Simulation summary

evGW@r²SCAN predicts that the neutral Te vacancy (V_Te) (next to 4 Cd) in Hg₂Cd₃Se₂Te₃ (Cm) (30-atom host supercell) has a calculated widest DOS gap near the Fermi level E_F of 1.476 eV and a calculated HOMO-LUMO gap of 1.476 eV.
HISS predicts that Sr incorporated on the Y sublattice (Sr_Y) (site 2 of 2) in YPS (Pnma) (site fraction 1/16) has a calculated widest DOS gap near the Fermi level E_F of 0.638 eV and a calculated HOMO-LUMO gap of 0.000 eV.